First-principles data

In2Ga3AlSb6 (space group Pmm2)
functional: r2SCAN
density: 5.344 g/cm³
mean distance to the nearest neighbour: 2.693 Å
lattice constant a: 4.437 Å
lattice constant b: 13.33 Å
lattice constant c: 6.287 Å
mean distance from the Sb site to its 4 nearest neighbours: 2.721 Å